First-principles data

[MACE-MPA-0 (machine-learned potential)] MoSi2C3 (No. 44), under uniaxial strain of -0.75% in the [100] direction: volume per atom = 11.4 A^3/atom
[revPBE+D3(BJ)] CuPt-ordered InGaAs2 (No. 160) (remark: without LO-TO splitting): ω_max(Γ) = 255 cm^-1
[HSEsol] CuGaCr2Se6 (No. 146), under uniaxial strain of +1% in the [0001] direction: maximum atom-resolved spin moment = 3.079 μ_B
[PBE] GaN, sheet: electron affinity = 3.14 eV
[PET-MAD-S 1.6 (machine-learned potential)] NaZnGa8 (No. 12): min. optical phonon freq. at Γ (imag. as negative) = 13.59 cm^-1
[PBEsol] Cd3Zn2S3Se2 (R3m), -3% uniaxial strain along [1-100]: length of lattice vector a = 3.989 Å, cell length c = 50.23 Å, density = 5.086 g/cm3, mean nearest-neighbour (NN) spacing = 2.416 Å, shortest Se–X distance (X in the first shell) = 2.448 Å, maximum first-shell Se–neighbour separation r_max = 2.625 Å
[PBE0@PBE] HfGe2Si3N8 (No. 5): theoretical E_gap = 4.15 eV
[r²SCAN] hexagonal Ni2In: theoretical E_gap = 0.00 eV
[PBE] MoNbSe4 (No. 65), using the MoVSe4 cell parameters: DOS within ~0.2 eV of E_F = 0.698 states/eV per atom
[SevenNet-l3i5 (machine-learned potential)] CaPd2ZrSn2 (No. 160) (remark: without LO-TO splitting): ω_max(Γ) = 181 cm^-1
[r²SCAN] ThOs2B2 (No. 70), under biaxial strain of +1% in the (010) plane: DOS within ~0.2 eV of E_F = 0.279 states/eV per atom, energy relative to the unstrained structure = 3.595 meV atom⁻¹, mean in-plane stress σ_∥ (positive = tensile) = 3.761 GPa
[PBE] Fe3Co2Pt (P2/m), +0.75% biaxial strain in the (001) plane: magnetization M = 1.98 μB/atom
[r²SCAN] Ru4SiPb (No. 187): magnetization M = 0.47 μB/atom
[PBEsol] MgCdSSe (P3m1): length of lattice vector a = 4.173 Å, cell length c = 6.737 Å, density = 4.050 g/cm3, mean nearest-neighbour (NN) spacing = 2.497 Å
[r2SCAN+D3(BJ)-ATM] 6H-ZnS (P63mc), -4.5% uniaxial strain along [0001]: average electronic part of the relative permittivity = 5.446 [experiment: unstrained ZnS (zincblende, F-43m): electronic permittivity = 5]
[HSE06] SnGeSi6 (No. 160): theoretical E_gap = 0.75 eV